Simulation summary

| compound | space group | method | Reuss bulk modulus at 300 K by PBEsol [GPa] |
|---|---|---|---|
| Co$_{3}$RuPd$_{2}$ | P2$_{1}$/m | PBEsol, Reuss's bound at 300 K | 216.1 |
| Ba$_{2}$LaIn$_{4}$B$_{4}$N$_{4}$ | P-6m2 | PBEsol, Reuss's bound at 300 K | 40.4 |